DFT results

Crystal & Case & Theory & O-H bond length of the most positive H [Å] & Zero-point energy [kJ/mol] & Coordination number of Zn \\
\hline
aqueous [Zn(C5H7O2)(H2O)4]⁺ & octahedral, singlet, ligand bound by 2 carbonyl O; ligand, in any protonation state: acetylacetonate & B3LYP-D4/C-PCM with no outer waters & 0.971 & 545.4 & 6 \\